DFT results

r²SCAN predicts that the (110) Bi12 O20 Si1 surface (I-4) has a γ_surf of 0.52 J m⁻².
r²SCAN gives the (01-12) surface of Pt3B2 (R-3c) a γ_surf of 1.41 J m⁻².
r²SCAN+rVV10 predicts that the (001) As1 P1 Sr1 Th1 surface (I4₁md) has a γ_surf of 0.86 J m⁻².
r²SCAN gives the (001) Er1 Ru2 Si2 surface (I4/mmm) a γ_surf of 1.64 J m⁻².
r²SCAN predicts that the (110) In1 Rh4 Sc3 surface (Im-3m) has a γ_surf of 1.73 J m⁻².
r²SCAN predicts that the (110) Co3 Ni1 surface (Pm-3m) has a γ_surf of 2.68 J m⁻².
r²SCAN predicts that the (211) surface of ReRu3Si4 (Im-3m) has a γ_surf of 2.26 J m⁻².
r²SCAN gives the (221) As4 Mn4 Ni3 surface (P-43m) a γ_surf of 1.34 J m⁻².
r²SCAN+rVV10 predicts that the (010) ordered Cs₂Te₁.₅S₁.₅ surface (P2₁) (remark: may be polar) has a γ_surf of 0.29 J m⁻².
r²SCAN gives the (221) Ag1 Ga3 surface (Pm-3m) a γ_surf of 0.36 J m⁻².
r²SCAN gives the (11-20) surface of NaGa3N3H (P3m1) a γ_surf of 1.59 J m⁻².
PBEsol predicts that the (211) Cr1 Fe1 V2 surface (Fm-3m) (nonmagnetic calculation) has a γ_surf of 3.55 J m⁻².
r²SCAN+rVV10 predicts that the (201) K2 Pr1 S4 Sb1 surface (P2/c) has a γ_surf of 0.47 J m⁻².
r²SCAN gives the (110) Al2 Mo1 O6 surface (P4₂/mnm) a γ_surf of 0.80 J m⁻².
r²SCAN+rVV10 gives the (0001) surface of MoSe2 (P63mc) a γ_surf of 0.19 J m⁻².
r²SCAN predicts that the (10-1) surface of Na2BiSbSe4 (P21/m) has a γ_surf of 0.26 J m⁻².